- the gas-phase dissociation SnCl3(OSiH3)⁻ → SnCl3 + SiH3O⁻: ωB97M-V//ωB97X-D3(BJ) (remark: not checked against measurements) energy of dissociation at 0 K 3.02 eV
- the gas-phase dissociation TaMeCl2⁻ → TaCl2 + CH3⁻: ωB97M-V//ωB97X-D3(BJ) (remark: not checked against measurements; a ground state's spin is unsure) energy of dissociation at 0 K 4.20 eV
- dissociation of Ir(SiH3)(CO)2⁺ into Ir(CO)2 and SiH3⁺ in the gas phase: ωB97M-V//ωB97X-D3(BJ) (remark: not checked against measurements; includes a large, rough spin-orbit shift) energy of dissociation at 0 K 2.88 eV
- gas-phase dissociation BuPO3H2⁻ → CH3CHCH2CH2P(O)(OH)2⁻ (rearranged) + H, parent molecule: butylphosphonic acid: ωB97M-V//ωB97X-D3(BJ) (remark: not checked against measurements; more diffuse functions might bind the anion more; the ion is at best metastable) energy of dissociation at 0 K 0.44 eV